Relaxed structures from a DFT study of As on P's site in InAlP2 (P-4m2)

They can include metastable forms and reference structures, such as a clean host or a free molecule. Learned potentials proposed many of the starting structures, and made any amorphous part.

A periodic cell (Al12AsIn12P23), relaxed in r2SCAN:
48
Lattice="-4.0164 -8.0328 -5.6938 4.0164 -8.0328 5.6938 -8.0328 4.0164 5.6938" pbc="T T T"
Al -6.082 -6.026 -2.817
P -2.016 -12.044 -1.568
P -6.031 -8.041 -1.542
P -1.994 -8.039 -1.543
P -6.031 -4.009 -1.545
P -1.995 -4.008 -1.544
In -4.013 -12.046 -0.004
In -4.012 -8.028 -0.005
In -8.036 -4.016 0.004
In -4.012 -4.018 -0.008
In 0.007 -4.019 0.009
As 0.003 -14.059 1.547
P -4.016 -10.038 1.544
P -0.004 -10.038 1.549
P -4.01 -6.021 1.544
P -4.006 -2.01 1.545
P 0.004 -2.011 1.55
P -8.028 -6.024 1.551
P 0.002 -6.026 1.554
P -8.005 -2.006 1.55
Al -6.023 -10.042 2.84
Al -2.012 -10.041 2.843
Al -10.039 -6.02 2.839
Al -6.015 -6.019 2.839
Al -2.006 -6.025 2.846
Al 2.008 -6.027 2.845
Al -6.005 -2.008 2.848
Al -2.004 -2.008 2.843
Al -9.979 -2.008 2.88
P -6.012 -12.056 4.126
P -6.012 -8.028 4.126
P -2.008 -8.034 4.139
P 1.997 -8.042 4.127
P -6.019 -4.016 4.142
P -2.004 -4.016 4.139
P -6.022 -0.001 4.145
In -8.031 -7.997 5.654
In -4.015 -8.032 5.691
In 0.001 -8.036 5.689
In -8.023 -4.015 5.7
In -4.01 -4.017 5.69
In -4.02 -0.005 5.702
P -4.022 -6.025 7.24
P -0.02 -6.027 7.234
P -4.018 -2.014 7.248
Al -6.03 -6.03 8.53
Al -2.015 -6.031 8.534
In -4.016 -4.054 11.346

A periodic cell (Al12AsIn12P23, charge +2), relaxed in r2SCAN with forces of up to 0.12 eV/Å left:
48
Lattice="-4.0164 -8.0328 -5.6938 4.0164 -8.0328 5.6938 -8.0328 4.0164 5.6938" pbc="T T T"
As -4.019 -6.699 -3.977
Al -1.982 -9.883 -2.773
Al -6.142 -6.112 -2.746
P -2.093 -12.019 -1.63
P -6.008 -4.048 -1.565
P -2.085 -4.034 -1.606
P -6.121 -8.01 -1.372
P -1.942 -8.009 -1.365
In -7.99 -4.031 0.026
In -4.042 -4.025 0.038
In -8.104 -8.01 0.14
In -4.029 -7.999 0.056
P -3.995 -10.038 1.533
P -0.02 -10.149 1.551
P -8.053 -5.982 1.62
P -4.038 -6.006 1.596
P -0.031 -5.96 1.567
P -7.99 -2.015 1.556
P -4.01 -1.997 1.559
P -0.022 -1.258 1.743
Al -5.991 -10.04 2.791
Al -2.032 -10.068 2.856
Al -6.034 -6.005 2.885
Al -2.04 -5.994 2.872
Al -9.913 -2.117 2.924
Al -6.004 -2.019 2.865
Al -2.074 -1.873 2.927
P -5.869 -12.073 4.016
P 1.861 -8.067 3.977
P -5.981 -8.07 4.127
P -2.005 -8.04 4.111
P -1.976 -3.956 4.106
P -5.979 0.03 4.136
P -6.006 -4.007 4.177
In -8.065 -7.925 5.474
In -8.059 -0.173 5.48
In -0.022 -8.066 5.682
In -3.982 -8.05 5.695
In -3.974 -3.995 5.674
In -0.016 -4.005 5.702
In -7.951 -4.034 5.779
P 0.026 -6.051 7.185
P -3.988 -6.026 7.209
P -4.022 -2.029 7.276
Al -6.013 -6.084 8.444
Al -1.965 -6.051 8.457
Al -6.041 -1.983 8.49
In -4.017 -4.099 10.83

A periodic cell (Al12AsIn12P23, charge +1, atomic moments summing to 0.6 μB), relaxed in r2SCAN with forces of up to 0.10 eV/Å left:
48
Lattice="-4.0164 -8.0328 -5.6938 4.0164 -8.0328 5.6938 -8.0328 4.0164 5.6938" pbc="T T T"
Al -6.101 -6.019 -2.799
P -2.031 -12.041 -1.569
P -6.026 -8.037 -1.534
P -1.996 -8.035 -1.53
P -6.03 -4.004 -1.533
P -2 -3.996 -1.528
In -4.021 -12.041 0.002
In -8.031 -8.032 0.014
In -4.015 -8.024 0.002
In -8.033 -4.003 0.019
In -4.017 -4.014 0.002
P -4.013 -10.035 1.548
P -4.003 -6.018 1.548
As 0.006 -14.05 1.583
P -0.001 -10.05 1.566
P -8.015 -6.019 1.561
P 0.004 -6.02 1.559
P -7.992 -1.995 1.563
P -4.002 -2.006 1.551
P 0.008 -1.988 1.565
Al -6.018 -10.037 2.842
Al -10.02 -6.007 2.837
Al -6.005 -6.012 2.843
Al -2.022 -10.04 2.854
Al -2.009 -6.022 2.852
Al -9.952 -1.994 2.892
Al -5.996 -2 2.857
Al -2.011 -2.002 2.853
P -5.999 -12.046 4.135
P -6 -8.024 4.131
P -2.003 -8.03 4.142
P 1.984 -8.032 4.131
P -6.007 -4.011 4.147
P -1.999 -4.013 4.14
P -6.009 0.009 4.15
In -8.035 -7.994 5.612
In -4.008 -8.024 5.695
In -0.007 -8.035 5.697
In -8.012 -4.018 5.679
In -4.003 -4.012 5.693
In -8.015 0.011 5.682
P -4.013 -6.017 7.248
P -0.019 -6.022 7.236
P -4.008 -2.008 7.253
Al -6.012 -6.027 8.532
Al -2.012 -6.024 8.539
Al -6.014 -2.008 8.529
In -4.015 -4.039 11.31

A periodic cell (Al24AsIn24P47), relaxed in r2SCAN:
96
Lattice="0 8.0328 11.3876 8.0328 -12.0491 0 8.0328 12.0491 0" pbc="T T T"
In 4.017 -4.015 -0.001
In 8.033 -4.002 0.003
In 4.016 -0.002 0.001
In 8.033 0.005 0.001
In 12.052 0 0.001
In 4.016 4.019 0
In 12.05 4.019 0.001
In 8.034 8.021 0.001
P 8.034 -6.008 1.549
P 12.045 -2.008 1.549
P 4.035 2.008 1.546
P 8.031 2.009 1.549
P 12.029 2.009 1.55
P 4.018 6.026 1.549
P 12.045 6.025 1.55
As 8.035 -10.042 1.552
P 4.019 -2.009 1.552
P 8.032 -1.998 1.554
P 8.03 6.015 1.552
P 8.031 10.024 1.55
Al 6.021 -6.023 2.842
Al 10.042 -6.023 2.845
Al 10.039 -2.007 2.85
Al 6.032 2.008 2.848
Al 10.029 2.008 2.849
Al 6.023 6.023 2.849
Al 10.037 6.024 2.847
Al 6.02 10.041 2.845
Al 10.041 10.041 2.844
Al 6.024 -2.006 2.85
Al 2.064 2.008 2.883
Al 14.002 2.009 2.88
P 6.025 -4.018 4.141
P 10.041 -4.016 4.143
P 6.027 0.002 4.147
P 10.043 0.001 4.146
P 6.029 4.015 4.144
P 10.04 4.016 4.142
P 6.026 8.033 4.14
P 10.042 8.033 4.14
P 2.02 -0.009 4.155
P 14.048 -0.007 4.153
P 2.017 4.026 4.152
P 14.048 4.026 4.151
In 8.032 -4.019 5.694
In 4.025 -0.007 5.707
In 8.035 0 5.699
In 12.045 -0.008 5.706
In 4.024 4.027 5.697
In 8.035 4.021 5.697
In 12.043 4.026 5.698
In 4.018 8.032 5.692
In 8.033 8.033 5.693
In 12.049 8.032 5.693
In 8.033 12.055 5.695
In 8.032 16.062 5.693
P 8.032 -6.028 7.244
P 8.032 -2.012 7.244
P 4.012 2.015 7.237
P 8.033 2.011 7.245
P 12.052 2.013 7.238
P 4.026 6.027 7.246
P 8.032 6.027 7.247
P 12.037 6.027 7.246
P 4.013 10.032 7.25
P 8.032 10.042 7.241
P 12.05 10.033 7.25
P 8.032 14.059 7.247
Al 6.024 -2.011 8.541
Al 10.037 -2.01 8.542
Al 6.017 2.014 8.533
Al 10.046 2.013 8.534
Al 2.014 6.02 8.532
Al 6.026 6.028 8.547
Al 10.035 6.028 8.548
Al 14.049 6.019 8.532
Al 6.024 10.042 8.539
Al 10.038 10.041 8.541
Al 6.022 14.057 8.541
Al 10.04 14.057 8.541
P 6.016 0.007 9.822
P 10.05 0.007 9.825
P 2.009 4.016 9.834
P 6.027 4.016 9.836
P 10.04 4.016 9.836
P 14.059 4.016 9.834
P 2.018 8.024 9.825
P 6.026 8.037 9.838
P 10.041 8.037 9.84
P 14.051 8.023 9.825
P 6.025 12.049 9.836
P 10.043 12.049 9.835
In 8.032 0.044 11.353
In 12.05 4.017 11.386
In 8.034 12.047 11.386
In 8.034 20.037 11.354

A periodic cell (Al12AsIn12P23, charge +1, net moment 1 μB), relaxed in HSE06:
48
Lattice="-4.0164 -8.0328 -5.6938 4.0164 -8.0328 5.6938 -8.0328 4.0164 5.6938" pbc="T T T"
Al -6.116 -6.018 -2.786
P -2.036 -12.042 -1.566
P -6.026 -8.037 -1.53
P -2.006 -8.035 -1.528
P -6.029 -4.002 -1.528
P -2.005 -3.999 -1.526
In -4.025 -12.042 0.009
In -8.027 -8.03 0.019
In -4.019 -8.022 0.012
In -8.031 -4.006 0.02
In -4.019 -4.013 0.014
P -4.013 -10.035 1.54
P -4.007 -6.017 1.546
P -4.006 -2.002 1.547
As 0.003 -14.051 1.602
P -0.003 -10.052 1.575
P -8.017 -6.018 1.55
P 0.002 -6.02 1.562
P -7.993 -1.996 1.553
P 0.007 -1.983 1.574
Al -6.016 -10.036 2.834
Al -10.01 -6.007 2.842
Al -6.009 -6.012 2.839
Al -2.032 -10.04 2.862
Al -2.017 -6.021 2.856
Al -9.939 -1.997 2.898
Al -5.999 -2.002 2.855
Al -2.022 -2.001 2.86
P -5.992 -12.046 4.128
P -5.988 -8.025 4.126
P -2.002 -8.029 4.143
P 1.977 -8.032 4.127
P -6.001 -4.013 4.147
P -2 -4.012 4.143
P -6.004 0.007 4.149
In -8.024 -7.982 5.588
In -4.002 -8.025 5.7
In -0.009 -8.033 5.704
In -8.011 -4.018 5.668
In -4 -4.011 5.698
In -8.012 0.01 5.672
P -4.01 -6.017 7.239
P -0.021 -6.021 7.232
P -4.008 -2.006 7.243
Al -6.001 -6.031 8.534
Al -2.011 -6.027 8.536
Al -6.007 -2.006 8.528
In -4.012 -4.05 11.284

A periodic cell (Al12AsIn12P23), relaxed in HSE06:
48
Lattice="-4.0164 -8.0328 -5.6938 4.0164 -8.0328 5.6938 -8.0328 4.0164 5.6938" pbc="T T T"
Al -6.082 -6.026 -2.817
P -2.016 -12.044 -1.568
P -6.031 -8.041 -1.542
P -1.994 -8.039 -1.543
P -6.031 -4.009 -1.545
P -1.995 -4.008 -1.544
In -4.013 -12.046 -0.004
In -4.012 -8.028 -0.005
In -8.036 -4.016 0.004
In -4.012 -4.018 -0.008
In 0.007 -4.019 0.009
As 0.003 -14.059 1.547
P -4.016 -10.038 1.544
P -0.004 -10.038 1.549
P -4.01 -6.021 1.544
P -4.006 -2.01 1.545
P 0.004 -2.011 1.55
P -8.028 -6.024 1.551
P 0.002 -6.026 1.554
P -8.005 -2.006 1.55
Al -6.023 -10.042 2.84
Al -2.012 -10.041 2.843
Al -10.039 -6.02 2.839
Al -6.015 -6.019 2.839
Al -2.006 -6.025 2.846
Al 2.008 -6.027 2.845
Al -6.005 -2.008 2.848
Al -2.004 -2.008 2.843
Al -9.979 -2.008 2.88
P -6.012 -12.056 4.126
P -6.012 -8.028 4.126
P -2.008 -8.034 4.139
P 1.997 -8.042 4.127
P -6.019 -4.016 4.142
P -2.004 -4.016 4.139
P -6.022 -0.001 4.145
In -8.031 -7.997 5.654
In -4.015 -8.032 5.691
In 0.001 -8.036 5.689
In -8.023 -4.015 5.7
In -4.01 -4.017 5.69
In -4.02 -0.005 5.702
P -4.022 -6.025 7.24
P -0.02 -6.027 7.234
P -4.018 -2.014 7.248
Al -6.03 -6.03 8.53
Al -2.015 -6.031 8.534
In -4.016 -4.054 11.346

A periodic cell (Al12AsIn12P23, charge +2), relaxed in HSE06 with forces of up to 0.15 eV/Å left:
48
Lattice="-4.0164 -8.0328 -5.6938 4.0164 -8.0328 5.6938 -8.0328 4.0164 5.6938" pbc="T T T"
As -4.019 -6.711 -3.972
Al -1.983 -9.879 -2.777
Al -6.141 -6.115 -2.742
P -2.103 -12.011 -1.624
P -6.003 -4.048 -1.563
P -2.095 -4.042 -1.603
P -6.127 -8.014 -1.365
P -1.934 -8.009 -1.36
In -4.036 -12.036 0.016
In -7.986 -4.026 0.023
In -4.042 -4.027 0.039
In -8.108 -8.014 0.147
In -4.03 -7.999 0.05
P -3.998 -10.032 1.531
P -0.018 -10.156 1.554
P -8.052 -5.977 1.614
P -4.036 -6.01 1.587
P -0.023 -5.957 1.567
P -7.989 -2.016 1.551
P -4.007 -2.001 1.551
P -0.023 -1.24 1.75
Al -5.994 -10.04 2.793
Al -2.033 -10.066 2.858
Al -6.029 -6.002 2.882
Al -2.04 -5.991 2.868
Al -9.916 -2.121 2.92
Al -6 -2.02 2.859
Al -2.075 -1.872 2.926
P -5.866 -12.074 4.02
P 1.849 -8.067 3.98
P -5.97 -8.067 4.13
P -2.002 -8.035 4.114
P -1.97 -3.954 4.108
P -5.973 0.026 4.139
P -6.01 -4.006 4.181
In -8.063 -7.905 5.457
In -8.06 -0.194 5.462
In -0.026 -8.062 5.687
In -3.977 -8.047 5.699
In -3.972 -3.998 5.666
In -7.948 -4.037 5.792
P -3.992 -6.021 7.197
P 0.02 -6.049 7.191
P -4.02 -2.04 7.265
Al -6.008 -6.087 8.449
Al -1.975 -6.052 8.458
Al -6.032 -1.981 8.494
In -4.023 -4.101 10.836

A periodic cell (Al12AsIn12P23, charge +1, net moment 1 μB), relaxed in DD-RSH-CAM:
48
Lattice="-4.0164 -8.0328 -5.6938 4.0164 -8.0328 5.6938 -8.0328 4.0164 5.6938" pbc="T T T"
Al -6.117 -6.018 -2.785
P -2.037 -12.042 -1.573
P -6.026 -8.037 -1.535
P -2.005 -8.035 -1.534
P -6.029 -4.002 -1.533
P -2.005 -3.999 -1.532
In -4.024 -12.042 0.008
In -8.028 -8.03 0.019
In -4.019 -8.022 0.012
In -8.031 -4.005 0.021
In -4.019 -4.013 0.013
P -4.014 -10.035 1.546
As 0.003 -14.051 1.607
P -0.003 -10.052 1.581
P -8.017 -6.018 1.557
P -4.007 -6.017 1.551
P 0.002 -6.02 1.569
P -7.992 -1.996 1.559
P -4.006 -2.003 1.552
P 0.007 -1.984 1.58
Al -6.016 -10.036 2.835
Al -10.01 -6.006 2.842
Al -6.008 -6.011 2.839
Al -2.032 -10.04 2.862
Al -2.017 -6.021 2.857
Al -9.938 -1.997 2.899
Al -5.998 -2.002 2.856
Al -2.022 -2.001 2.861
P -5.992 -12.046 4.122
P -5.987 -8.025 4.12
P -2.001 -8.029 4.138
P 1.977 -8.033 4.12
P -6.001 -4.013 4.141
P -2 -4.012 4.137
P -6.003 0.007 4.143
In -8.025 -7.982 5.588
In -4.002 -8.025 5.7
In -0.008 -8.033 5.703
In -8.01 -4.018 5.668
In -4 -4.011 5.698
In -8.011 0.01 5.672
P -4.011 -6.018 7.245
P -0.022 -6.021 7.238
P -4.008 -2.007 7.25
Al -6.001 -6.031 8.534
Al -2.012 -6.027 8.537
Al -6.007 -2.007 8.529
In -4.012 -4.051 11.283

A periodic cell (Al12AsIn12P23), relaxed in DD-RSH-CAM:
48
Lattice="-4.0164 -8.0328 -5.6938 4.0164 -8.0328 5.6938 -8.0328 4.0164 5.6938" pbc="T T T"
Al -6.082 -6.026 -2.816
P -2.016 -12.045 -1.573
P -6.031 -4.009 -1.55
P -6.031 -8.041 -1.547
P -1.994 -8.04 -1.549
P -1.995 -4.009 -1.549
In -4.011 -12.046 -0.003
In -4.011 -8.028 -0.004
In -8.035 -4.015 0.005
In -4.011 -4.017 -0.007
In 0.008 -4.018 0.011
P -4.017 -10.038 1.548
P -4.01 -6.021 1.548
P -4.007 -2.009 1.548
As 0.002 -14.058 1.551
P -0.005 -10.037 1.552
P -8.029 -6.024 1.555
P 0.001 -6.025 1.558
P -8.006 -2.005 1.554
P 0.003 -2.01 1.553
Al -6.023 -10.042 2.841
Al -2.012 -10.041 2.843
Al -10.039 -6.021 2.84
Al -6.015 -6.02 2.839
Al -2.006 -6.025 2.847
Al 2.008 -6.028 2.846
Al -6.005 -2.009 2.849
Al -2.004 -2.009 2.844
Al -9.979 -2.008 2.88
P -6.012 -12.056 4.121
P -6.012 -8.028 4.12
P -2.008 -8.035 4.133
P 1.997 -8.042 4.121
P -6.019 -4.017 4.137
P -2.004 -4.016 4.133
P -6.023 -0.002 4.139
In -8.03 -7.996 5.656
In -4.014 -8.032 5.692
In 0.002 -8.036 5.69
In -8.022 -4.015 5.701
In -4.009 -4.017 5.691
In -4.019 -0.005 5.703
P -4.023 -6.024 7.244
P -0.021 -6.026 7.238
P -4.018 -2.014 7.252
Al -6.03 -6.03 8.531
Al -2.016 -6.032 8.534
In -4.015 -4.053 11.347

A periodic cell (Al12AsIn12P23, charge +2), relaxed in DD-RSH-CAM with forces of up to 0.12 eV/Å left:
48
Lattice="-4.0164 -8.0328 -5.6938 4.0164 -8.0328 5.6938 -8.0328 4.0164 5.6938" pbc="T T T"
As -4.019 -6.714 -3.971
Al -1.985 -9.878 -2.777
Al -6.141 -6.114 -2.742
P -2.103 -12.01 -1.629
P -6.001 -4.048 -1.569
P -2.095 -4.041 -1.608
P -6.13 -8.014 -1.37
P -1.931 -8.008 -1.365
In -4.035 -12.035 0.016
In -4.029 -7.998 0.048
In -7.984 -4.026 0.023
In -4.041 -4.028 0.04
In -8.11 -8.015 0.15
P -3.998 -10.031 1.537
P -0.019 -10.164 1.559
P -8.052 -5.976 1.621
P -4.037 -6.01 1.593
P -0.023 -5.951 1.572
P -7.989 -2.015 1.557
P -4.008 -2.002 1.557
P -0.024 -1.243 1.749
Al -5.994 -10.039 2.794
Al -2.033 -10.066 2.858
Al -6.03 -6.003 2.884
Al -2.04 -5.99 2.868
Al -9.916 -2.119 2.919
Al -5.999 -2.019 2.861
Al -2.074 -1.871 2.925
P -5.86 -12.074 4.012
P 1.842 -8.067 3.969
P -5.971 -8.067 4.126
P -2.002 -8.035 4.107
P -1.967 -3.953 4.101
P -5.974 0.027 4.135
P -6.011 -4.005 4.175
In -8.065 -7.926 5.466
In -8.061 -0.174 5.472
In -0.027 -8.063 5.687
In -3.977 -8.047 5.699
In -3.97 -3.998 5.664
In -7.946 -4.038 5.797
P -3.992 -6.019 7.202
P 0.02 -6.049 7.196
P -4.02 -2.043 7.272
Al -6.009 -6.088 8.447
Al -1.976 -6.053 8.458
Al -6.032 -1.979 8.494
In -4.023 -4.103 10.828
